At the r2SCAN level, a neutral Fe-on-Mn antisite in Ti2MnFeRh2Al2 (space group P-4m2) (32-atom cell, from the pure elements) (remark: doubtful) shows a formation energy E_f of -1.0 eV.
According to r2SCAN, TiTaIr2 (space group P4/mmm) has a density of states within about 0.4 eV of the Fermi energy of 0.520 states/eV per atom.
At the HSE06 level, a Cd dopant on a Zn site in Hg4ZnSe5 (space group I-4m2) (1 in 5) shows a calculated electronic gap between occupied and empty levels of 0.146 eV.
According to BEEF-vdW, In substituting for Al (site 3 of 7) in GaAl7Sb8 (space group P3m1) (1 in 21) (remark: doubtful: it includes the strain energy of another functional's geometry) has an energy of substitution of 0.2 eV.
According to MACE-MPA-0 (machine-learned potential), FePt2Ni8 (space group C2/m) has a min. optical phonon freq. at Γ (imag. as negative) of 99.23 1/cm.
According to HSE06, Hf2WTiO8 (100) (space group Imm2) (10.0 Å film) (remark: doubtful: it includes the strain energy of another functional's geometry) has a specific surface energy of 0.9 J m-2.
At the r2SCAN level, Zr3SnN (space group Cmcm) shows a density of states within about 0.4 eV of the Fermi energy of 0.467 states/eV per atom.
At the M06-2X level, a Ge dopant on an In site in Li2InGaS4 (space group I-4) (1 in 4) (remark: doubtful: the run may have ended in a false, metastable or unconverged electronic or spin state) shows a calculated width of the largest electronic gap close to E_F of 2.561 eV, a calculated electronic gap between occupied and empty levels of 0.000 eV, a cell spin magnetic moment of 0.500 μ_B and a largest local spin magnetic moment μ_spin of 0.129 μ_B.
At the PBEsol+D3 level, CsLiPbSe2 (110) (space group C2/m) (8.6 Å film) shows a VBM depth below vacuum of 4.0 eV.
At the PBEsol level, Pd2CoCuIn8 (space group I4/mmm) shows a bulk modulus K of 89 GPa.
At the OFR2 level, a neutral Zn vacancy (next to 3 Zn) in Y2PtZn3 (space group Pmm2) (24-atom cell) shows a density of states within about 0.4 eV of the Fermi energy of 0.667 states/eV per atom.
According to SCAN+rVV10, a neutral Fe-on-P antisite in YFe2GeP (space group I4mm) (25-atom cell) (remark: doubtful: the cells may be in different spin or electronic states, so their differences needn't come from the stated change) has a density of states within about 0.4 eV of the Fermi energy of 0.725 states/eV per atom.